DFT results

Compound & Space group & Case & Method & Remark & E(ε) − E(0) [meV/atom] \\
\hline
orthorhombic ClOTi & Pmmn, orthorhombic & (001) in-plane biaxial strain of +3% & rVV10 & doubtful & 14.31 \\